Calculated properties

crystal  space group  method  calculated smallest direct gap [eV]
ZnSnN2  P-4m2  HSEsol  0.904